Simulation summary

- tetragonal YAu2Si2 in I4/mmm, #139, +4.5% [110]/[001] shear strain: PET-MAD-S 1.6 (machine-learned potential) strain energy per atom 4.282 meV per atom, shear stress component 1.737 GPa
- cubic La4O in Pm-3m, #221, -2.4% (110) biaxial strain, out-of-plane dimension fixed: PET-OMat-S (machine-learned potential) strain energy per atom 11.10 meV per atom, average in-plane stress (σxx + σyy)/2 (tensile > 0) -2.759 GPa
- half-Heusler ZrPdSn, -1% biaxial strain parallel to (111): r²SCAN strain energy per atom 3.315 meV per atom, average in-plane stress (σxx + σyy)/2 (tensile > 0) -2.506 GPa
- rhombohedral Ti2PtNiGe2 in R3m, #160, -2% axial strain in the [0001] direction: SevenNet-l3i5 (machine-learned potential) strain energy per atom 3.042 meV per atom, uniaxial stress (tension positive) -2.939 GPa
- 2H-ScCuO2 in P6_3/mmc, #194, -1% axial strain in the [0001] direction: GGA-PBEsol strain energy per atom 1.217 meV per atom, uniaxial stress (tension positive) -3.095 GPa
- monoclinic GaAl5P5As in Cm, #8, +2% biaxial strain parallel to (001): PET-OMAD-S (machine-learned potential) strain energy per atom 8.294 meV per atom, average in-plane stress (σxx + σyy)/2 (tensile > 0) 3.139 GPa
- rhombohedral In2Al2P3Sb in R3m, #160, +1% biaxial strain parallel to (11-20): GGA-PBEsol strain energy per atom 2.039 meV per atom, average in-plane stress (σxx + σyy)/2 (tensile > 0) 1.303 GPa
- monoclinic Sr2HfPtO6 in C2/m, #12, +3% biaxial strain parallel to (001): GGA-PBEsol strain energy per atom 16.93 meV per atom, average in-plane stress (σxx + σyy)/2 (tensile > 0) 7.015 GPa